Calculations on La at the Σ3 (112)[1-10] symmetric tilt grain boundary in bcc Mo (substituting on the most compressed Mo site, one solute atom per 0.73 nm²) with DFT (r2SCAN) (remark: this method missed its lab check) yield a segregation energy ΔE_seg from a bulk Mo substitutional site (negative if bound) of -0.04 eV.